Simulation summary

- first transition state in the aqueous cleavage of the Si-Cl bond of SiCl(OH)2-Cl by acid hydrolysis with H3O⁺, 3 further explicit waters, etchant at 1 mol/L, associative path; at this point: Si-O forms: ωB97M-V/SMD//B3LYP-D4 Si–Cl(leaving group) Wiberg bond index 0.84, IAO charge on the central Si atom 1.59 e, partial charge on the leaving chlorine from intrinsic atomic orbital analysis -0.36 e, Wiberg bond index of the forming Si–O bond 0.21
- second transition state in the aqueous cleavage of the Si-Cl bond of Si(OSiH3)2(OH)-Cl (a cluster model of SiO2 with leftover Cl) by water (helped by HF), 3 further explicit waters, etchant at 1 mol/L, associative path; at this point: Si-Cl breaks and H transfer: ωB97M-V/SMD//B3LYP-D4 Si–Cl(leaving group) Wiberg bond index 0.32, IAO charge on the central Si atom 1.85 e, partial charge on the leaving chlorine from intrinsic atomic orbital analysis -0.66 e
- second intermediate in the aqueous cleavage of the Si-Cl bond of SiCl2(OH)-Cl by acid hydrolysis with H3O⁺, 3 further explicit waters, etchant at 1 mol/L, associative path; at this point: adduct: ωB97M-V/SMD//B3LYP-D4 Si–Cl(leaving group) Wiberg bond index 0.66, IAO charge on the central Si atom 1.49 e, partial charge on the leaving chlorine from intrinsic atomic orbital analysis -0.48 e
- first transition state in the aqueous cleavage of the Si-Cl bond of SiH3-Cl by HF, 3 further explicit waters, etchant at 1 mol/L, associative path; at this point: Si-F forms and 2 H transfers: ωB97M-V/SMD//B3LYP-D4 Si–Cl(leaving group) Wiberg bond index 0.75, IAO charge on the central Si atom 0.82 e, partial charge on the leaving chlorine from intrinsic atomic orbital analysis -0.45 e, Wiberg bond index of the forming Si–F bond 0.13
- the first intermediate in the aqueous cleavage of the Si-Cl bond of SiCl3-Cl by water (helped by HF), 3 further explicit waters, etchant at 1 mol/L, associative path; at this point: adduct: ωB97M-V/SMD//B3LYP-D4 Si–Cl(leaving group) Wiberg bond index 0.60, IAO charge on the central Si atom 1.29 e, partial charge on the leaving chlorine from intrinsic atomic orbital analysis -0.48 e, Wiberg bond index of the newly formed Si–F bond 0.48
- second transition state in the aqueous cleavage of the Si-Cl bond of SiCl2(OH)-Cl by OH⁻, 3 further explicit waters, etchant at 1 mol/L, associative path; at this point: Si-Cl breaks and 3 H transfers: ωB97M-V/SMD//B3LYP-D4 Si–Cl(leaving group) Wiberg bond index 0.32, IAO charge on the central Si atom 1.46 e, partial charge on the leaving chlorine from intrinsic atomic orbital analysis -0.77 e
- Si(OSiH3)(OH)2–Cl species in the aqueous phase, before reaction begins at the bond denoted by the dash: ωB97M-V/SMD//B3LYP-D4 Si–Cl(leaving group) Wiberg bond index 0.83, IAO charge on the central Si atom 1.81 e, partial charge on the leaving chlorine from intrinsic atomic orbital analysis -0.38 e, highest occupied orbital eigenvalue εH -11.325 eV, LUMO level (possibly a diffuse orbital) 0.578 eV
- transition state in the aqueous cleavage of the Si-Cl bond of Si(OSiH3)2(OH)-Cl (a cluster model of SiO2 with leftover Cl) by OH⁻, 3 further explicit waters, etchant at 1 mol/L, direct path with no adduct; at this point: Si-O forms, Si-Cl breaks and 3 H transfers: ωB97M-V/SMD//B3LYP-D4 Si–Cl(leaving group) Wiberg bond index 0.52, IAO charge on the central Si atom 1.74 e, partial charge on the leaving chlorine from intrinsic atomic orbital analysis -0.56 e, Wiberg bond index of the forming Si–O bond 0.26